Simulation summary

crystal, space group, theory, remark, ΔE_f [eV atom⁻¹]
InB3Sb4, P-4m2, DFT-r2SCAN, -, 0.36
TaNi2Al, Fm-3m, DFT-PBEsol, -, -0.48
YSc5Al4, No. 123, BEEF-vdW, -, -0.35
GeBiTe3, No. 148, HSE06+D3(BJ), -, -0.18
Ca4MgSe5, No. 166, mBEEF, doubtful: it includes the strain energy of another functional's geometry, -2.02
In5P3Sb2, I-4m2, DFT (LDA), doubtful: it includes the strain energy of another functional's geometry, -0.11
InSeO3F, No. 11, DFT-HSE06, -, -1.43
TaVN2, No. 51, DFT-HSE06, doubtful: it includes the strain energy of another functional's geometry, -1.02
Ir4Ga3Si, No. 123, DFT (LDA), -, -0.44
Zr2Ti2Ru, No. 166, SCAN+rVV10, -, -0.38
barium zirconium sulfide, No. 167, vdW-DF-C09, -, -2.19
Ti2InAlC, P4/mmm, DFT-PBEsol, -, -0.38